## Sb2Te2O7 [C2/m]
BEEF-vdW results
ΔH_f: -1.16 eV per atom

## RhCu2 [P-3m1]
r²SCAN results
ΔH_f: 0.04 eV per atom

## TiAgCuSn [F-43m]
vdW-DF2 results
ΔH_f: 0.20 eV per atom

## Zn2LaPtGa [I4mm]
rVV10 results
ΔH_f: -0.65 eV per atom

## TaTiNb4Si4 [P4/m]
r²SCAN results
ΔH_f: -0.76 eV per atom

## RbGaGeBr6 [P312]
r²SCAN results
ΔH_f: -1.13 eV per atom

## CaYIr2Rh2 [Imm2]
DFT-LDA results
remark: doubtful: it includes the strain energy of another functional's geometry
ΔH_f: -0.62 eV per atom

## Eu4PtPd [C2/m]
GGA-PBEsol results
ΔH_f: -0.55 eV per atom

## Hf2ZrS4Se2 [Cm]
MACE-MPA-0+D3(BJ) (machine-learned potential) results
ΔH_f: -1.58 eV per atom

## Cu3BiS4 [P-43m]
r²SCAN results
ΔH_f: -0.30 eV per atom

## CoPtSi4 [P4/mmm]
GGA-PBEsol results
ΔH_f: -0.56 eV per atom

## Sr2IrPdN2 [Pmmm]
optB88-vdW results
remark: doubtful: it includes the strain energy of another functional's geometry
ΔH_f: -0.73 eV per atom